Computed values

GaAl2Te3 in C2/m, #12, Cd at the Al position (CdAl) (next to 1 Al and 3 Te), 1 in 12
functional: TM
remark: doubtful: the moment doesn't fit the electron count, so bands are partly filled on this k-mesh
total spin magnetic moment of the cell: 0.750 μB
maximum spin magnetic moment on a single atom: 0.066 μB

Fe3S8 in R-3, #148, neutral vacant S site (VS) (3-fold site), 33-atom cell
functional: PBEsol+DMFT
long-time d-shell moment in the paramagnet (maximum over sites): 0.493 μB
instantaneous d-shell moment (maximum over sites): 1.621 μB

SrLaTi2O6 in I-42m, #121, neutral vacant O site (VO) (4-fold site), 40-atom cell
functional: r²SCAN
density of states N(E) averaged over approximately E_F ± 0.4 eV: 0.321 states/eV per atom

Ta2NbSb in P42/mmc, #131, Ti at the Nb position (TiNb), 1 in 8
functional: HSE
density of states N(E) averaged over approximately E_F ± 0.4 eV: 0.461 states/eV per atom

Ti2IrAl3 in P63/mmc, #194, neutral vacant Ti site (VTi), 36-atom cell, from the pure elements
functional: r²SCAN+D3(BJ)-ATM
energy of formation: 3.22 eV

CoGeTe in Pbca, #61, (001) slab, 11.0 Å film
functional: MACE-MPA-0 (machine-learned potential)
surface formation energy: 0.43 J m-2

Ba2CaIn2Sb4 in C2/m, #12
functional: N12
remark: doubtful: it includes the strain energy of another functional's geometry
ΔH_f: -0.62 eV per atom

TiCoSi4 in R-3m, #166, (11-20) slab, 5.4 Å film
functional: GGA-PBEsol
surface formation energy: 1.93 J m-2

L21 NbRu2Al, Li at the Nb position (LiNb), 25% Li
functional: r²SCAN+SOC
density of states N(E) averaged over approximately E_F ± 0.4 eV: 0.585 states/eV per atom

LaAsS in Pnma, (010) surface, 7.9 Å film
functional: r²SCAN
ionization potential (IP): 4.41 eV

V4AuC3 in P63/mmc, #194, Ni at the Au position (Ni_Au), 12.5% Ni
functional: DFT-LDA
density of states N(E) averaged over approximately E_F ± 0.4 eV: 0.600 states/eV per atom

V2TaNbO8 in Immm, #71, (001) slab, 10.0 Å film
functional: HSE
maximum spin magnetic moment on a single atom: 1.655 μB

OsRuP4 in P2/m, Mn substituting for Ru, 1 in 8
functional: PBEsol+DMFT
long-time d-shell moment in the paramagnet (maximum over sites): 1.560 μB
instantaneous d-shell moment (maximum over sites): 2.227 μB

ZrTi2Nb6 in C2/m, #12, (110) slab, 8.3 Å film
functional: HSE12s+SOC
density of states N(E) averaged over approximately E_F ± 0.2 eV: 0.963 states/eV per atom

Mo3S2Se3Te in Cm, #8, two-dimensional structure, 2 layers
functional: rVV10
remark: doubtful
conduction band minimum below the vacuum level: 3.77 eV

Hf5TaC6, (010) thin film, about 15 Å thick ({110} on the underlying cubic axes)
functional: GGA-PBEsol
density of states N(E) averaged over approximately E_F ± 0.2 eV: 0.287 states/eV per atom